DFT results

lead manganite (PbMnO₃) (P6₃mc, No. 186)
functional: r²SCAN+U
volume per atom: 12 A^3/atom

K₃NaNi₂O₄ (C2/m, No. 12)
functional: r²SCAN+U
computed smallest direct gap: 2.52 eV

Ca₂Mg(CO₃)₃ (P31c, No. 159)
functional: DFT (r2SCAN)
r2SCAN phonon thermal conductivity in the a direction at 300 K from Boltzmann transport theory: 2.10 W m-1 K-1
component of the lattice thermal conductivity tensor along b at 300 K (DFT-r2SCAN, BTE): 2.10 W m-1 K-1
κ_L along c at 300 K (r2SCAN-BTE): 2.20 W m-1 K-1
thermal-conductivity-weighted median phonon mean free path at 300 K from r2SCAN BTE calculations: 6.7 nm
isotopically pure average lattice thermal conductivity at 300 K (r2SCAN, BTE): 2.14 W m-1 K-1
four-phonon contribution to the total scattering rate of heat-carrying phonons at 300 K (BTE, r2SCAN): 35.0 %

CuZnGe₃P₅ (P1, No. 1)
functional: r²SCAN+rVV10
net spin moment: 0.0 μB per atom

CoCu₃Be₄ (Im3̄m, No. 229)
functional: DFT (r2SCAN)
net spin moment: 0.2 μB per atom

In₂PS (I4₁/amd, No. 141), spin-orbit: if heavy
functional: phonons alone in r²SCAN, at 300 K
ρ_ph(300 K): 13.73 micro-ohm cm
r2SCAN electron mean free path at 300 K, including any spin-orbit correction: 12.9 nm

Ni₃InGa₂ (P2₁2₁2₁, No. 19)
functional: DFT-PBEsol
crystallographic density D_x: 8.97 g/cm^3
Fermi-level density of states: 0.39 per eV per atom

LiGeBO₃ (P6₃, No. 173)
functional: hybrid DFT (HSE06)
computed smallest direct gap: 5.05 eV
computed E_gap with SO coupling: 5.02 eV
crystallographic density D_x: 2.64 g/cm^3
E_hull (compound itself excluded from the hull): 57 meV atom⁻¹

thulium oxyiodide (TmOI) (P4/nmm, No. 129)
functional: r²SCAN+D4
remark: 4f moments left out
net spin moment: 0.0 μB per atom

SrTi₂O₅ (C2, No. 5)
functional: DFT (r2SCAN)
remark: without LO-TO splitting
top zone-centre optical mode: 760 cm^-1

La₃RuN₅ (I4/mcm, No. 140)
functional: r²SCAN+rVV10
net spin moment: 0.0 μB per atom

Mg2HgCdS4 (Pmn21), (110) surface
functional: DFT (r2SCAN)
surface energy: 0.5 J/m2

Au₅HgSi (P4/mmm, No. 123)
functional: DFT (r2SCAN)
root mean square Fermi velocity: 10.68 10⁵ m/s
intraband plasma frequency for a-axis polarisation: 7.16 eV
ω_p,b: 7.16 eV
plasma frequency for light polarized along c: 7.22 eV

Ta₃WNi₄B₄ (Pm, No. 6)
functional: DFT (r2SCAN)
shear modulus μ: 186 GPa
modulus of elasticity: 462 GPa

Cs₄GaAlBi₄ (P2₁/m, No. 11)
functional: DFT (r2SCAN)
net spin moment: 0.0 μB per atom

copper niobate (CuNb₂O₆) (P2₁/c, No. 14)
functional: r²SCAN+U
shear modulus μ: 61 GPa
modulus of elasticity: 163 GPa

MgZn₄S₅ (I4̄, No. 82)
functional: r²SCAN+rVV10, from the elastic constants
v_L (polycrystal): 5.64 km s⁻¹
shear-wave speed in the polycrystal: 2.89 km s⁻¹
elastic Debye temperature: 351 K

Ni₂Be₃Si (P3̄m1, No. 164), (112̄0) surface plane, spin polarisation off
functional: DFT-PBEsol
surface energy: 1.9 J/m2

Cs2Li3GaO4 (Ibam), temperature: 300
functional: Boltzmann equation in PET-MAD, on a structure that the potential relaxed and DFT didn't
mean LTC at 300 K (phonon Boltzmann equation, machine-learned force field): 4.37 W m-1 K-1
largest principal value of the lattice thermal conductivity tensor at 300 K (machine learning interatomic potential, phonon BTE): 6.21 W m-1 K-1
lattice thermal conductivity along the least conductive direction at 300 K (BTE, machine-learned potential): 1.99 W m-1 K-1
κ_L,max/κ_L,min at 300 K (MLIP, BTE): 3.13
average isotopically pure lattice thermal conductivity at 300 K (BTE, machine-learning potential): 4.39 W m-1 K-1
MLIP-BTE average phonon linewidth normalized by frequency at 300 K: 3.29 %

Ba₈Bi₃C₆H₆Te₃I₄F₁₅ (P3, No. 143)
functional: r²SCAN with spin-orbit coupling
r2SCAN spin splitting at the valence band maximum: 0.000 meV
coefficient of the k-linear term in the valence-band-edge spin splitting calculated with r2SCAN: 0.00 eV Å
Rashba-like share of the spin pattern at the top of the valence band (r2SCAN meta-GGA): 0.00 %
CB-edge spin splitting Δ_c from r2SCAN: 245 meV
r2SCAN k-linear spin-splitting coefficient at the CBM: 2.48 eV Å

PbCl2-type calcium fluoride, (011) surface plane
functional: DFT (r2SCAN)
ionization energy: 8.4 eV
measured: CaF2 (Fm-3m): ionisation energy = 11.96 eV (printed as work function, counted from valence band top)

Mg₂TaN₃ (Cmc2₁, No. 36)
functional: DFT-PBEsol
net spin moment: 0.0 μB per atom

alpha-NbO2 (I41/a)
functional: r²SCAN+rVV10
net spin moment: 0.0 μB per atom

AlGeO₃ (P3̄1m, No. 162)
functional: DFT (r2SCAN)
highest principal lattice thermal conductivity (LTC) at 300 K from an r2SCAN phonon BTE calculation: 50.64 W m-1 K-1